{"formula": "TiN(100) surface without adsorbates", "case": "one impact of a neutral 5 eV F atom, incident along the normal, aimed at a point 0.1 Å from the highest Ti atom, on a line that passes 0.10 Å from Ti 0.2 Å below the top and 0.10 Å from N 2.2 Å below the top, slab at 0 K", "xc": "r²SCAN molecular dynamics", "remark": "not checked against measurements; one trajectory, not a mean", "final count N_broken of broken slab bonds": 0.00}
{"formula": "uncovered Mo(110) substrate", "case": "one impact of a neutral 25 eV Xe atom, incidence along the surface normal, lateral distance 0.87 Å to an Mo atom at the top and 0.84 Å to an Mo atom 2.1 Å below the top, slab temperature 0 K", "xc": "r²SCAN molecular dynamics", "remark": "not checked against measurements; one trajectory, not a mean", "final count N_broken of broken slab bonds": 0.00}